| Compound | Space group | Case | Theory | Remark | ⁹¹Zr nuclear quadrupole coupling constant (NQCC) [MHz] | Spin density integrated over the atom's Voronoi cell [electrons] |
|---|---|---|---|---|---|---|
| monoclinic ZrO2 | - | Al-Sc pair (Al(Zr)–Sc(Zr)), charge -1, spin 1/2, about C1 symmetry, nucleus: Zr with 7 O at 2.06 to 2.31 Å, 4.01 Å from the atom with the most spin | DD-PBE0 on HSE06 geometries | this charge is never the stable one | -36.7 | 0.000 |
| ordered Hf0.5Zr0.5O2 | Pc | Al-Si pair (Al(Hf)–Si(Hf)), polar orthorhombic phase, Hf and Zr in alternate (001) planes, charge 0, spin 1/2, about C1 symmetry, nucleus: Zr with 7 O at 2.02 to 2.37 Å, 2.15 Å from the atom with the most spin | DD-PBE0 on HSE06 geometries | a lower, rearranged state exists | 34.6 | -0.009 |